Calculated properties

crystal & system & theory & remark & result \\
\hline
reaction CH$_{3}$OH* + Br* → CH$_{3}$O* + HBr* on Mo(321) precovered with 6.3 Br per nm² & 1.11 nm² cell & RPBE//rev-vdW-DF2 & - & transition-state energy relative to the separately adsorbed reactants 0.81 eV; reverse E$_{a}$ relative to isolated adsorbed products 0.48 eV \\
formation of CH$_{3}$C(O)CHC(CH$_{2}$)O* + OH* from acac* + O* on the Ir(100) facet & acac: acetylacetonate & r²SCAN+rVV10//rev-vdW-DF2 & the same calculation in rev-vdW-DF2 missed its lab check & transition-state energy relative to the separately adsorbed reactants 0.94 eV \\